Within rev-vdW-DF2, TaSnPtS6 (space group P3m1) (-3% uniaxial strain along [1-100], other dimensions held) is found to have an electronic density of states near the Fermi level (within about 0.2 eV) of 0.216 states/eV per atom, a strain energy of 9.471 meV atom⁻¹ and a stress along the uniaxial loading direction (positive for tension) of -4.952 GPa.
Pb4C3Ge (space group R3m) was studied in SevenNet-0 (machine-learned potential) (remark: doubtful: it includes the strain energy of another functional's geometry), where its formation energy equals 1.33 eV/atom.
Within MS2, rock-salt VH (space group Fm-3m) is found to have an electronic density of states near the Fermi level (within about 0.2 eV) of 0.799 states/eV per atom and an average Fermi velocity of 2.672 10⁵ m/s.
Within r²SCAN, L12 AuAg3 is found to have a minimum optical phonon frequency ω_min at the Γ point (imaginary modes negative) of 96.32 cm^-1.